DFT results

Ti$_3$RuPd$_4$ intermetallic (P4/mmm), point defect Pt$_\text{Pd}$ (next to 8 Pd, 1 Ru and 5 Ti), 1 in 16 / DFT (PBEsol) / substitution energy: -0.43 eV
CaRh6As4 (P-6m2), Si substituting for As (9-fold site), 1 in 12 / DFT (PBEsol) / substitution energy: -1.30 eV
YSc$_3$Cu$_4$ intermetallic (P4/mmm), point defect Zr$_\text{Sc}$ (site 3 of 3), 1 in 12 / DFT (PBEsol) / substitution energy: 0.29 eV
Ge$_9$SiSn$_2$ (P3m1), point defect Al$_\text{Sn}$ (site 1 of 2), 1 in 8 / MACE-MPA-0 (machine-learned potential) / substitution energy: -0.15 eV
Pt$_2$AgSe$_4$ (platinum silver selenide) (P2/m), point defect Cl$_\text{Se}$ (next to 1 Ag and 3 Pt), 1 in 16 / DFT (PBEsol) / substitution energy: 0.60 eV
pyrite-type O$_2$Sn (Pa$\bar{3}$), point defect W$_\text{Sn}$, 1 in 8 / optB88-vdW / substitution energy: -1.25 eV
HfAg$_3$S$_4$ (hafnium silver sulfide) (P$\bar{4}$3m), vanadium-for-Hf substitution, 1 in 4 / hybrid DFT (HSE06) / substitution energy: 0.49 eV
Mg2SiO4 (P-3m1), Ga substituting for Si, 1 in 6 / rSCAN (remark: doubtful: it includes the strain energy of another functional's geometry) / substitution energy: 5.93 eV
AgIn$_3$Sb$_2$Te$_2$ (P$\bar{4}$m2), point defect Cd$_\text{In}$ (next to 2 Sb and 2 Te), 1 in 12 / SCAN+rVV10 (remark: doubtful: it includes the strain energy of another functional's geometry) / substitution energy: 0.35 eV
SrTa2O6 (P4/mmm), Hf substituting for Ta, 1 in 8 / TPSS (remark: doubtful: it includes the strain energy of another functional's geometry) / substitution energy: 0.38 eV
FeCo$_3$Ni intermetallic (R3m), point defect Ru$_\text{Fe}$, 1 in 7 / DFT (PBEsol) / substitution energy: 0.39 eV
KNaCu$_2$Te$_2$ (potassium sodium copper telluride) (P$\bar{3}$m1), point defect Sb$_\text{Te}$, 1 in 8 / r2SCAN+rVV10 / substitution energy: 1.27 eV
AsCu$_3$S$_4$ (P$\bar{4}$3m), point defect Si$_\text{Cu}$, 1 in 12 / PET-OMAD-S (machine-learned potential) / substitution energy: -0.48 eV
In$_3$O$_4$ (indium oxide) (I4$_1$/amd), point defect Zn$_\text{In}$ (4-fold site), 1 in 12 / DFT (PBEsol) / substitution energy: -0.65 eV
famatinite-type AsCu$_3$Se$_4$, point defect Li$_\text{Cu}$ (site 2 of 2), 1 in 12 / optPBE-vdW / substitution energy: -1.52 eV
PtPd$_4$InGe (platinum palladium indium germanide) (P4/mmm), point defect Al$_\text{Pt}$, 1 in 4 / PET-OMat-S (machine-learned potential) / substitution energy: -0.50 eV
KNaPdSe2 (Cmc21), Al substituting for Pd, 1 in 6 / DFT (r2SCAN) / substitution energy: 0.05 eV
Cs$_2$MoF$_6$ (cesium molybdenum fluoride) (P$\bar{3}$m1), point defect K$_\text{Cs}$, 1 in 6 / DFT (PBEsol) / substitution energy: 0.26 eV
1T-PtSe$_2$ (P$\bar{3}$m1), point defect Ta$_\text{Pt}$, 1 in 18 / DFT-LDA (remark: doubtful: it includes the strain energy of another functional's geometry) / substitution energy: -0.15 eV
GeSiTa$_2$V$_2$ (P4mm), point defect In$_\text{Ge}$, 1 in 4 / DFT (r2SCAN) / substitution energy: 2.25 eV
Cu2HgSiSTe3 (Cm), Bi substituting for Hg, 1 in 4 / DFT (PBEsol) (remark: doubtful) / substitution energy: 0.81 eV
mullite-type Al$_4$Bi$_2$O$_9$, point defect Co$_\text{Al}$ (6-fold site), 1 in 8 / DFT-LDA (remark: doubtful: it includes the strain energy of another functional's geometry) / substitution energy: 5.50 eV
Ta$_2$PdS$_6$ (tantalum palladium sulfide) (C2/m), point defect In$_\text{Pd}$, 1 in 5 / DFT (r2SCAN) (remark: doubtful: it includes the strain energy of another functional's geometry) / substitution energy: 0.57 eV
alpha-CTa$_2$, point defect Lu$_\text{Ta}$, 1 in 18 / MS0 (remark: doubtful: it includes the strain energy of another functional's geometry) / substitution energy: 1.27 eV
alpha-MnMoO$_4$, point defect Co$_\text{Mn}$ (site 2 of 2), 1 in 4 / DFT (PBEsol) (remark: not the ground state; doubtful: the cell isn't fully relaxed) / substitution energy: 1.76 eV
NbMo3Se7Te (P1), Al substituting for Mo (next to 5 Se and 1 Te), 1 in 6 / rVV10 / substitution energy: 2.07 eV
Cd2ZnS2Se (R3), Te substituting for Se (next to 4 Cd), 1 in 4 / DFT (PBEsol) / substitution energy: 0.77 eV
CCaLa$_2$Sn (P2/m), point defect Ga$_\text{Sn}$, 1 in 6 / DFT (PBEsol) / substitution energy: 1.46 eV
S$_5$Se$_5$Sn$_3$Zr$_2$ (P3m1), point defect Cl$_\text{S}$ (site 3 of 5), 1 in 15 / r2SCAN+D3(BJ) / substitution energy: -0.22 eV
rock-salt MnN, point defect Pb$_\text{Mn}$, 1 in 16 / DFT (PBEsol) (remark: not the ground state) / substitution energy: 5.86 eV
GaAl5As4Sb2 (P2), Mg substituting for Al (site 1 of 3), 1 in 10 / PBEsol+D3(BJ) (remark: doubtful: it includes the strain energy of another functional's geometry) / substitution energy: 0.48 eV
O$_4$Rb$_2$Te (I4/mmm), point defect F$_\text{O}$ (next to 2 Te), 1 in 20 / SevenNet-0 (machine-learned potential) / substitution energy: -1.87 eV